Formula; Space group; Case; Theory; Remark; Result
WRuNi2 (100) surface; I-4m2; 5.5 Å thick film; r2SCAN meta-GGA; -; "mean distance to the nearest neighbour 2.505 Å; distance between the film's outermost nuclei 3.843 Å; shortest distance between two atoms 2.462 Å"
MgZrSb2; P-3m1; (10-10) surface, 3.5 Å film; r2SCAN meta-GGA; -; "mean distance to the nearest neighbour 2.881 Å; distance between the film's outermost nuclei 2.057 Å; shortest distance between two atoms 2.876 Å"
CoPtSi (110) surface; F-43m; 5.8 Å thick film; GGA-PBEsol; -; "mean distance to the nearest neighbour 2.333 Å; distance between the film's outermost nuclei 3.882 Å; shortest distance between two atoms 2.307 Å"
VSn4Se10; C2/m; two-dimensional (2D) nanosheet, 2-layer stack; rVV10; -; "mean distance to the nearest neighbour 2.672 Å; height between the outermost atoms 9.696 Å; mean spacing of the layers 6.034 Å"
Y2CI2; P-3m1; two-dimensional (2D) nanosheet, 2-layer stack; HSE06+D3; -; "mean distance to the nearest neighbour 2.779 Å; height between the outermost atoms 17.50 Å; mean spacing of the layers 10.59 Å"
β-TeI; -; two-dimensional (2D) nanosheet, 2-layer stack; r2SCAN+D3(BJ); -; "mean distance to the nearest neighbour 2.901 Å; height between the outermost atoms 13.78 Å; mean spacing of the layers 7.887 Å"
MgGa2Al2 (100) surface; I4/mmm; 8.2 Å thick film; r2SCAN meta-GGA; -; "mean distance to the nearest neighbour 2.613 Å; distance between the film's outermost nuclei 6.579 Å; shortest distance between two atoms 2.439 Å"
Sr2Mn3As2O2 (100) surface; I4/mmm; 3.9 Å thick film; GGA-PBEsol; -; "mean distance to the nearest neighbour 2.251 Å; distance between the film's outermost nuclei 3.004 Å; shortest distance between two atoms 1.951 Å"
Hf4FePt; P4/mcc; (101) surface, 6.3 Å film; r2SCAN meta-GGA; -; "mean distance to the nearest neighbour 2.562 Å; distance between the film's outermost nuclei 4.657 Å; shortest distance between two atoms 2.448 Å"
RbCaCl3 (11-20) surface; R3c; 11.3 Å thick film; HSE06 hybrid DFT; -; "mean distance to the nearest neighbour 2.796 Å; distance between the film's outermost nuclei 10.27 Å; shortest distance between two atoms 2.603 Å"
Ga2BN3 (100) surface; Imm2; 4.4 Å thick film; r2SCAN meta-GGA; -; "mean distance to the nearest neighbour 1.638 Å; distance between the film's outermost nuclei 3.042 Å; shortest distance between two atoms 1.446 Å"
Mg2Ga2Al3 (001) surface; C2/m; 13.3 Å thick film; r2SCAN meta-GGA; -; "mean distance to the nearest neighbour 2.676 Å; distance between the film's outermost nuclei 11.64 Å; shortest distance between two atoms 2.548 Å"
MgAu2Ga (10-10) surface; P63/mmc; 3.8 Å thick film; r2SCAN meta-GGA; -; "mean distance to the nearest neighbour 2.673 Å; distance between the film's outermost nuclei 2.652 Å; shortest distance between two atoms 2.665 Å"
FeSbSe; P21/c; (100) surface, 11.3 Å film; r2SCAN meta-GGA; -; "mean distance to the nearest neighbour 2.366 Å; distance between the film's outermost nuclei 9.639 Å; shortest distance between two atoms 2.237 Å"
FeCoPt4Ni4 (110) surface; P4mm; 7.5 Å thick film; r2SCAN meta-GGA; -; "mean distance to the nearest neighbour 2.516 Å; distance between the film's outermost nuclei 5.886 Å; shortest distance between two atoms 2.339 Å"
V3S4 (110) surface; C2/m; 15.3 Å thick film; GGA-PBEsol; not the ground state; "mean distance to the nearest neighbour 2.283 Å; distance between the film's outermost nuclei 14.67 Å; shortest distance between two atoms 2.201 Å"